DFT results

At the r²SCAN+U shifted to the HSE06 gap level, ZnInTiF6 (C2/c) shows a zero-frequency electronic refractive index of 1.60, an ion-clamped dielectric constant of 2.57, a n(589 nm) of 1.63, a zero-frequency electronic birefringence Δn(0) of 0.012, a birefringence (λ = 589 nm) of 0.014 and an Abbe number Vd of 30.
According to r²SCAN shifted to the HSE06 gap, lithium thioantimonate (Pmn2_1) has a zero-frequency electronic refractive index of 2.10, an ion-clamped dielectric constant of 4.39, a n(589 nm) of 2.19, a zero-frequency electronic birefringence Δn(0) of 0.022, a birefringence (λ = 589 nm) of 0.026 and an Abbe number Vd of 16.